Calculations on the reaction Zn-O + H2 → Zn-H + H-O of one molecule with one Zn-O bond in amorphous InGaZnO<sub>4</sub> network (at one 2.06 Å bond picked as typical, with the attacked Zn bonded to 5 O, and the leaving O to 2 Zn and 2 In at angles of 84°, 115° and 138° to the bond) with r2SCAN+rVV10 (remark: a learned potential made the glass; other bonds change too; reducing the cations instead may be far more favourable) yield a zero-point energy correction to the reaction energy (relative to the free gas and the empty glass) of 0.25 eV. Calculations on S migration by the interstitial mechanism in Ta2N in P-31m (at rest S takes a site of N and pushes that atom out, in the fastest direction, within the (001) plane) with RPBE + harmonic transition-state theory on rescaled r2SCAN geometries and vibrations (remark: not checked against measurements; the lowest interstitial has a host atom off its site, which may take a high barrier to reach; in the undisturbed crystal it would dissolve less, bind to vacancies more strongly and perhaps move faster; one saddle of the network is mostly a move of host atoms, with an assumed prefactor; most of the impurity would be trapped at vacancies, so a measured diffusivity would be lower; reaching this path from the most stable site may cost more) yield a log10 of the diffusion coefficient in m²/s at 100 °C of -29.3, a log10 of the diffusion coefficient in m²/s at 400 °C of -19.1, a log10 of the diffusion coefficient in m²/s at 800 °C of -14.4, an apparent activation energy of the diffusion coefficient at 400 °C of 1.70 eV and a log10 of the diffusion pre-exponential factor D<sub>0</sub> (m²/s) at 400 °C of -6.4. Calculations on one adsorbed tantalum atom at a step with a triangular microfacet (B type) on the (0001) surface of hafnium with transition-state theory on r2SCAN+rVV10 with PBEsol's prefactor (remark: this method missed its lab check on barriers; the adatom is metastable, as it's lower once it enters or rearranges the surface; the slab's magnetism may be an artefact) yield a periphery-diffusion hopping rate per path along the foot of the step at 25 °C of 6e+09 s⁻¹, a periphery-diffusion hopping rate per path along the foot of the step at 100 °C of 1.9e+10 s⁻¹ and a periphery-diffusion hopping rate per path along the foot of the step at 250 °C of 7.2e+10 s⁻¹. With rev-vdW-DF2 with HSE06 band edges, we obtain for silver at an interstitial site (Ag<sub>i</sub>) in B1 lead selenide (with the pure elements as reservoirs) (remark: a lower state may be missing; not checked against measurements) an E<sub>form</sub> (E<sub>F</sub> at midgap) of 1.14 eV and a preferred defect charge q with the electron chemical potential at mid-gap of 1 e. Calculations on Se-substituted SnO<sub>2</sub> (P42/mnm, O-site dopant fraction x = 3.12%, N_Se = 1.7×10²¹ cm⁻³) (periodic array of neutral dopants, at the undoped r2SCAN lattice, site symmetry m, no spin-orbit coupling) with HSE06 on r2SCAN geometries (remark: not checked against measurements; another form is close in energy, and other methods may prefer it; other states lie between the host-like edges) yield a calculated minimum filled-to-empty band gap E<sub>gap</sub> of the doped material across the Brillouin-zone sampling points of 2.032 eV. With r2SCAN+rVV10, we obtain for Hf(NEtMe)4 adsorbed on hydroxylated monoclinic HfO2(-111), with 2.3 terminal OH, 2.3 bridging OH and 2.3 H2O per nm² (coverage 0.76 per nm², reacted: HfC12H33N4 (with H from the surface, on Hf and O)) (remark: not checked against measurements; other products may be lower) an adsorption energy with surface reaction, referenced to the gas-phase molecule (exothermic negative) of -2.60 eV. With r²SCAN, we obtain for the Ga recoil in GaInAs<sub>2</sub> (CuAu-ordered zinc blende structure, bonded to 4 As, 144-atom cell at 0 K, kicked about 3° off [001], 55° from pointing at a bonded neighbour, on a line that passes 1.9 Å from the As atom 4.6 Å ahead, one trajectory after a recoil of 14.3 eV) (remark: not checked against measurements) a maximum potential energy along the trajectory relative to the perfect crystal of 10.99 eV. Calculations on Al(C<sub>2</sub>H<sub>5</sub>)<sub>3</sub>* → Al(C<sub>2</sub>H<sub>5</sub>)<sub>2</sub>* + C<sub>2</sub>H<sub>5</sub>* on Al-terminated Al<sub>3</sub>Ta(110) with 5.0 C<sub>2</sub>H<sub>5</sub> nm⁻² preadsorbed (1.4 nm² cell) with rev-vdW-DF2 (remark: this method missed its lab check on clean surfaces' barriers; the layer rearranges into a higher form than its reference, and a lower one may exist; no saddle, and the path may rise further) yield an apparent barrier along the proposed path, referenced to the gas-phase reactant of 1.31 eV. With r2SCAN+rVV10//rev-vdW-DF2, we obtain for the surface dissociation step SiF<sub>3</sub>I* + * → SiF<sub>3</sub>* + I* on Co/Si-terminated CoSi<sub>2</sub>(110) (remark: the same calculation in rev-vdW-DF2 missed its lab check) an activation barrier relative to the adsorbed reactant of 0.33 eV and an apparent activation barrier, referenced to the gas-phase reactant of -0.24 eV. With RPBE, we obtain for interstitial O at the coincidence interface of C54 TiSi2(001) with N-terminated wurtzite AlN(000-1) (one solute atom per 0.79 nm², matched at 4:9 surface cells, rotated by 0.1°, AlN strained by 2.5% and 1.9%, with a the shortest axis and c the longest) (remark: not checked against measurements; an idealized interface, with no sites tried inside the AlN) a segregation energy at the most stable site, relative to an interstitial site in bulk TiSi<sub>2</sub> (negative = favourable) of -2.67 eV. With HSE, we obtain for an yttrium-on-aluminum substitution paired with an aluminum-site vacancy (Y<sub>Al</sub>–V<sub>Al</sub>) in aluminum nitride (charge -2, spin 1/2, about Cs symmetry, nucleus: N with 3 Al at 1.80 to 1.82 Å, 3.44 Å from the atom with the most spin, mean of 2 alike) a principal component of A(¹⁴N) with the smallest absolute value of 0.59 MHz, a principal component of A(¹⁴N) with the second-largest magnitude of 0.60 MHz, a ¹⁴N hyperfine A-tensor eigenvalue with the largest absolute value of 3.36 MHz and a core-polarization contribution to the ¹⁴N isotropic hyperfine coupling constant of -0.80 MHz. Calculations on Bi on Ge's site next to C on Ge's site in diamond-cubic Ge in Fd-3m (net spin 1 μB at charge 0 and 0 μB at charge -1) with HSE (remark: such barriers missed their lab check, and real ones can be far lower) yield an electron capture barrier from Marcus theory (initial charge state 0) of 0.00 eV and a Marcus barrier for hole capture in charge state -1 of 0.57 eV.